amorphous SiO₂ with 4.1 OH/nm², band of the symmetric Si-C stretch of CH3 bonded to Si (mixed with the motion of the slab's own bonds; one mode per cell) at the reacting site after the step O-H* + SiMe3(NMe2) → O-SiMe2(NMe2)* + CH4, cell covering 1.5 square nanometres by rev-vdW-DF2 (remark: one small patch, and a learned potential made the glass; the product may have lower forms) -> mean length of the stretching bonds 1.863 Å
clean Si(111)-2×2 with adatoms, band of the Si-Si stretch of SiH2 bonded to C and Si (mixed with the motion of the slab's own bonds; one mode per cell) at the reacting site after the step SiH3CH3(g) → SiH2CH3* + H* (at an adatom and the nearest rest atom (bare Si and bare Si)), 1.5 nm² cell by r2SCAN+rVV10 (remark: the product may have lower forms) -> mean length of the stretching bonds 2.353 Å, Cartesian force constant between the bond's two atoms (along the bond) 8.5 eV/Å², share of the named motion in the band 71 %